Computed values

When Ba2Cu2HfS5 in C2/m is calculated with PET-MAD-S 1.6 (machine-learned potential), the formation energy from the elements is -1.71 eV per atom.